[r2SCAN+rVV10] Rb2(NH2)Cl (Pmn21): enthalpy of formation = -1.04 eV per atom
[DFT-r2SCAN] BaScCo3 intermetallic (P3m1): cell volume per atom = 24.5 Å³/atom
[r2SCAN+rVV10] TlGaSe2 (C2/c): magnetization M = 0.00 μB per atom
[r2SCAN+DMFT at 600 K with a fixed double counting, paramagnetic] Co3Sn2 intermetallic (Pnma), double counting: fixed, bands: r2scan, kelvin: 600: DMFT spectral gap in the paramagnetic state = 0.0 eV, largest long-time local moment (z component, paramagnetic DMFT) = 0.44 μ_B, largest unscreened (instantaneous) local moment along one axis within DMFT = 1.46 μ_B